DFT results

We ran DFT-HSE06 on P on Si's site next to a vacancy of C in 3C-SiC (space group F-43m) (in its lowest form at each charge) (remark: not checked against measurements) and found that its ε(+1/0) − E_VBM at ΔV/V = -1.5% (hydrostatic) is 2.107 eV, its ε(+1/0) − E_VBM at ΔV/V = +1.5% (hydrostatic) is 2.103 eV, its charge transition level ε(+1/0) relative to the VBM at +2% biaxial strain in the (001) plane, most favorable defect orientation is 1.879 eV, its CTL (+1/0) from the valence band edge at -1% strain, [110] uniaxial loading, most favourable orientation is 1.952 eV and its CTL (+1/0) from the valence band edge at +1% strain, [110] uniaxial loading, most favourable orientation is 2.065 eV.
We ran RPBE on rescaled r2SCAN geometries on a substrate-free layer, 0.65 nm thick, parallel to the (100) plane of TiSi (space group Pnma) ([001] transport at 300 K, 8 atomic layers, two Ti-terminated surfaces with an as-cut outer Ti–Si interlayer distance of 0.86 Å) (remark: not checked against measurements; very sensitive to the Fermi level) and found that its ballistic conductance normalised to width is 0.682 G₀/nm, its ballistic conductance per unit area is 0.0804 ×10¹⁵ S/m², its ballistic conductance per unit area relative to bulk is 0.342 and its conductivity ratio σ/σ_bulk assuming equal, constant relaxation times is 0.149.
When the etch step (*O)3SiF + HCl(g) + H2O(g) → (*O)2SiClF + *OH + H2O(g) (HCl breaking the Si-O back bond, with H2O as the proton's relay) on α-cristobalite SiO2(101) with 4.9 single silanols per nm² (1.63 nm² cell) is calculated with RPBE//r2SCAN+rVV10 (remark: r2SCAN+rVV10 missed its lab check on barriers), the ΔETS vs. isolated reactants is 1.48 eV and the Ea,rev (from adsorbed products) is 0.47 eV.
We ran transition-state theory on rev-vdW-DF2//r2SCAN+rVV10 on MoCl5 adsorbed on a full inhibitor layer of ethanol (bound by EtOH → C2H5O* + ½ H2; 5.7 per nm²) on bare Ru(0001) surface (10 Pa gas pressure, 1.57 nm² cell) (remark: not checked against measurements; it binds more strongly between the inhibitors; the adsorbed precursor is ionized, so this holds only at about one per cell; with estimated vibrations) and found that its log10(θ) at adsorption-desorption equilibrium for the intact molecule, 400 °C, reactions ignored is -3.1.